Calculated properties

According to HSE12s, Sc2Cu2Zn3(100) (C2/m, monoclinic) (8.3 Å film) has an electronic density of states near the Fermi level (within about 0.2 eV) of 0.541 states/eV per atom. According to r²SCAN, RhCo(001) (I41/amd, tetragonal) (12.9 Å film) has an electronic density of states near the Fermi level (within about 0.2 eV) of 0.791 states/eV per atom, a spin polarisation of the electronic states near the Fermi level of -47.91 % and a largest local magnetic moment (spin contribution) of 2.270 Bohr magnetons. At the BEEF-vdW level, CaMn2NP (Cmcm) shows an electronic density of states near the Fermi level (within about 0.2 eV) of 0.640 states/eV per atom, a spin polarisation of the electronic states near the Fermi level of 2.01 % and a largest local magnetic moment (spin contribution) of 1.596 Bohr magnetons. According to vdW-DF-cx, YInSn(11-20) (P3m1, trigonal) (6.9 Å film) has an electronic density of states near the Fermi level (within about 0.2 eV) of 0.713 states/eV per atom.